ScSeTe (space group P-1, triclinic) | PBEsol (remark: without LO-TO splitting) | ω_max(Γ) 257 1/cm
CsCu2Br3 (space group Cmcm) | PBEsol | ΔH_f -0.91 eV atom⁻¹
PdGe (space group Cmcm), on the lattice of PdSb | r²SCAN | bulk modulus 39 GPa
SC16 GaAs | MS2 (remark: doubtful: it includes the strain energy of another functional's geometry) | ΔH_f -0.21 eV atom⁻¹ [lab value: GaAs (zincblende, F-43m): formation enthalpy -74.1 kJ/mol, or -0.384 eV/atom (298.15 K)]
KMgBi (space group P4/nmm, tetragonal) | PBEsol | ΔH_f -0.50 eV atom⁻¹
IrSn (space group R-3m, rhombohedral) | HSE06 | ΔH_f -0.03 eV atom⁻¹
MgCd4Zn2Te7 (space group Imm2), -1% uniaxial strain along [100] | PBEsol | electron band mass 0.08 m₀
CsCl-type PuSe | HSE06 | net spin moment 3.00 Bohr magnetons per atom
Zn2GePbP4 (space group I-4, tetragonal) | r²SCAN | theoretical bandgap 0.65 eV
ScSi2 (space group Cmcm, orthorhombic), +4.5% shear strain between [010] and [100] | vdW-DF2 | density of states within about 0.2 eV of the Fermi energy 0.403 states/eV per atom
Si2C3 (space group R3m, rhombohedral) | r²SCAN | density of states within about 0.2 eV of the Fermi energy 0.121 states/eV per atom
PbZn4Te5 (space group I4/mmm, tetragonal) | MACE-MPA-0 (machine-learned potential) | V/N 27.0 A^3/atom
ordered In0.2Al0.4Ga0.4Sb (space group Cm, monoclinic), Imm2 order | PBEsol | theoretical bandgap 0.35 eV
SnGe8Si3 (space group P3m1, trigonal) | LDA | theoretical bandgap 0.00 eV
Hg7Ag2 (space group P-31m) | HSE06 | density of states within about 0.2 eV of the Fermi energy 0.282 states/eV per atom
KU2Te6 (space group Immm, orthorhombic) | r²SCAN | density of states within about 0.2 eV of the Fermi energy 0.401 states/eV per atom | degree of spin polarisation around E_F 75.08 % | largest local spin magnetic moment μ_spin 2.327 μ_B
In3B5N5P3 (space group P3m1, trigonal) | vdW-DF3-opt1 | density of states within about 0.4 eV of the Fermi energy 0.318 states/eV per atom
ordered MgZr0.5Ti0.5O3 (space group R3, rhombohedral), -1.2% biaxial strain in the (11-20) plane | r²SCAN | V/N 10.7 A^3/atom
Al3B2P5 (space group I-4m2, tetragonal), on the lattice of Al3B2As5 | TASK | theoretical lowest direct bandgap 1.376 eV
FeNi2Ge (space group Fm-3m, cubic) | PBEsol+DMFT | maximum PM-phase persistent d-shell moment 2.454 μ_B | largest instantaneous d-shell magnetic moment 2.662 μ_B
Ag3NO3Se (space group R3c, rhombohedral) | M06-2X | theoretical bandgap 4.78 eV
Hf2CrMn3 (space group R-3m, rhombohedral), +2.4% biaxial strain in the (10-10) plane, other dimensions held | PBEsol (remark: doubtful) | density of states within about 0.2 eV of the Fermi energy 0.969 states/eV per atom | degree of spin polarisation around E_F 37.04 % | largest local spin magnetic moment μ_spin 1.127 μ_B | strain-induced change in total energy 21.15 meV atom⁻¹ | average in-plane normal stress (+ tensile, − compressive) 9.818 GPa
Sr3BiO6 (space group R-3, rhombohedral) | r2SCAN+D3(BJ) (remark: doubtful: the average over energy may be far from the value at the Fermi level itself, and can even change the other way) | density of states within about 0.2 eV of the Fermi energy 1.183 states/eV per atom
Pd8Al (space group I4/mmm, tetragonal), at 1.5 GPa | r²SCAN | unit-cell edge length a 8.257 Å | c 3.865 Å | density ρ 11.07 g/cm^3 | mean NN distance 2.711 Å | minimum first-shell coordination distance d_min of Pd 2.698 Å | longest center-to-vertex distance in the Pd coordination polyhedron 2.812 Å
Ti4CoCu3 (space group I4mm, tetragonal) | HSE06 | V/N 13.9 A^3/atom
Ta2PtAl3 (space group R-3m, rhombohedral) | HSE06 | theoretical bandgap 0.00 eV
Ba2CuInO3S (space group P4/nmm, tetragonal) | PBEsol | V/N 17.4 A^3/atom
CsMgIrCl6 (space group P312, trigonal) | PBEsol (remark: doubtful) | hole eff. mass (directional harmonic avg.) 3.255 m₀
C12H10Cl2ZnN2O4 (space group P-1, triclinic), +3% uniaxial strain along [100] | HSE06+D3 | theoretical lowest direct bandgap 4.005 eV | strain-induced change in total energy 0.570 meV atom⁻¹ | stress along the uniaxial loading direction (positive for tension) 0.747 GPa
BaSrSbI (space group R3m, rhombohedral) | r²SCAN | V/N 43.3 A^3/atom
SrScAgTe3 (space group P21/m) | WC | ΔH_f -1.18 eV atom⁻¹
Nb2MnFeIr2Al2 (space group P-4m2, tetragonal) | PBEsol | wavenumber of the lowest-lying optical phonon at the Brillouin zone centre (negative if imaginary) 111.9 1/cm